{"formula": "SiSe", "sg": "Cmc21", "case": "sheet, 2 layers", "xc": "LDA", "E_vac − E_VBM [eV]": 4.66}
{"formula": "orthorhombic ScZr₂Fe", "sg": "Pnma", "case": "(001) surface, 8.5 Å thick film", "xc": "HSE03", "calculated energy band gap [eV]": 0.00}
{"formula": "rhombohedral SrNiSi₂", "sg": "R3m", "case": "(112̄0) surface, 7.8 Å thick film", "xc": "HSE03", "DOS within ~0.2 eV of EF [states/eV per atom]": 0.409}
{"formula": "WC-type NbN", "sg": "P-6m2", "case": "Co substituting for Nb, 1 in 18", "xc": "r²SCAN", "unit-cell edge length a [angstrom]": 2.946, "unit-cell parameter c [angstrom]": 2.866, "average distance from the dopant site to its 6 nearest neighbors [angstrom]": 2.297, "change in average atomic volume [%]": -0.832}
{"formula": "orthorhombic RbKAuBr₄", "sg": "Pmmm", "xc": "r²SCAN", "mean atomic volume [Å3/atom]": 36.0}
{"formula": "Rb3RhF6", "sg": "P-1", "case": "neutral F vacancy (site 1 of 3), 30-atom cell", "xc": "PBEsol+DMFT", "max. long-lived d moment (PM state) [μB]": 0.925, "largest equal-time local magnetic moment of any d shell [μB]": 1.099}
{"formula": "hexagonal CaLa₂Ag₆", "sg": "P6/mmm", "case": "(101̄0) surface, 7.1 Å thick film", "xc": "vdW-DF-cx", "remark": "doubtful", "DOS within ~0.2 eV of EF [states/eV per atom]": 0.850}
{"formula": "orthorhombic Cu₂CdSnS₄ (copper cadmium tin sulphide)", "sg": "Pmn2₁", "case": "bismuth dopant on a cadmium site, 1 in every 4 substituted", "xc": "vdW-DF2", "remark": "doubtful: it includes the strain energy of another functional's geometry", "substitution energy E_sub [eV]": 1.59}
{"formula": "blue gold (AuIn₂)", "xc": "PBEsol+D3(BJ)", "DOS within ~0.4 eV of EF [states/eV per atom]": 0.324}
{"formula": "Mg3In2Ga", "case": "(010) film, about 14 Å thick ({110} on the underlying tetragonal axes), with Al for the outermost Ga", "xc": "HSE06", "calculated energy band gap [eV]": 0.00}
{"formula": "cubic Hf3N4", "sg": "I-43d", "case": "Te substituting for Hf, 1 in 24", "xc": "LDA", "remark": "doubtful: it includes the strain energy of another functional's geometry", "substitution energy E_sub [eV]": 8.27}
{"formula": "monoclinic Cu₂In₂Sb", "sg": "C2/m", "case": "platinum dopant on a copper site, 1 in every 12 substituted", "xc": "HSE06", "substitution energy E_sub [eV]": -1.23}
{"formula": "trigonal RbGeO₆I", "sg": "P312", "xc": "r²SCAN", "calculated width of the largest electronic gap close to EF [eV]": 3.451, "calculated gap between the highest occupied and lowest unoccupied levels [eV]": 3.451}
{"formula": "tetragonal V₇Ir", "sg": "I4/mmm", "case": "neutral iridium-on-vanadium antisite (site 1 of 3), 32-site supercell, μ_V at the V-rich limit", "xc": "PBEsol", "formation energy [eV]": 1.23}
{"formula": "orthorhombic Mg₂GeO₄ (magnesium orthogermanate)", "sg": "Pbam", "case": "(010) surface, 4.5 Å thick film", "xc": "PBEsol", "surface energy [J m-2]": 1.51}
{"formula": "rhombohedral MgPbS₂", "sg": "R3̄m", "case": "(112̄0) surface, 9.7 Å thick film", "xc": "r²SCAN", "E_vac − E_VBM [eV]": 4.45}
{"formula": "HfSc8Ge3N3", "sg": "Cm", "case": "middle pair", "xc": "r²SCAN", "shortest Hf···Hf pair distance d_min [angstrom]": 4.107}
{"formula": "orthorhombic Hf₃GaC", "sg": "Cmcm", "case": "neutral hafnium self-interstitial, 30-atom supercell", "xc": "r²SCAN", "largest atomic shift in the host crystal [angstrom]": 0.807}
{"formula": "orthorhombic Cr₂NiB₂", "sg": "Immm", "case": "platinum dopant on a nickel site, 1 in every 7 substituted", "xc": "PET-OMat-S (machine-learned potential)", "substitution energy E_sub [eV]": 1.21}
{"formula": "tetragonal Ga₂S₂Te", "sg": "I4₁md", "case": "iridium dopant on a gallium site, 1 in every 12 substituted", "xc": "HSEsol", "calculated gap between the highest occupied and lowest unoccupied levels [eV]": 1.018}
{"formula": "zinc-blende BP", "sg": "F-43m", "case": "(110) surface, 14.4 Å film", "xc": "PBEsol", "CBM depth below vacuum [eV]": 5.24}
{"formula": "cubic AuBiAs", "sg": "P2₁3", "xc": "r²SCAN", "DOS within ~0.4 eV of EF [states/eV per atom]": 0.418}
{"formula": "hexagonal Mg₃Zr", "sg": "P6₃/mmc", "case": "neutral zirconium vacancy, 24-atom supercell", "xc": "HSE06", "DOS within ~0.4 eV of EF [states/eV per atom]": 0.542}
{"formula": "orthorhombic Ru₂In₃Pb", "sg": "Fmmm", "xc": "PET-OMAD-S (machine-learned potential)", "enthalpy of formation [eV/atom]": 0.07}